Computed values

formula	space group	theory	fractional change in magnetic moment per fractional change in volume	incompressibility K [GPa]
tetragonal YScTe	P4/nmm, tetragonal	r2SCAN+rVV10	0.56	73.2
orthorhombic SrLaGa	Cmcm, orthorhombic	r2SCAN meta-GGA	0.73	22.8
Y4GaAl	C2/c	r2SCAN meta-GGA	-2.27	41.5
monoclinic Ti₅Rh₆In	P2/m, monoclinic	r2SCAN meta-GGA	1.83	196